formula  system  theory  remark  Hf 4f7/2 core-level shift with respect to the substrate line [eV]  initial-state Hf 4f7/2 chemical shift referenced to the substrate signal [eV]  relaxation contribution to the Hf 4f7/2 chemical shift with respect to the substrate peak [eV]
F-terminated amorphous HfO2 (6.7 F nm⁻²)  surface Hf atom (bonded to 5 O and F, and to N of the adsorbate; 3.4 Å below the adsorbate-free surface's top heavy atom) beside intact adsorbed SiMe2(NMe2)2, coverage 0.84 × 10¹⁴ cm⁻²  r2SCAN ΔSCF on r2SCAN+rVV10 geometries  its lab check passed, but had no case like this; one small patch, and a learned potential made the glass; the surface is metastable, as it has a lower form; less sure for a transition metal in a compound  0.45  0.43  0.02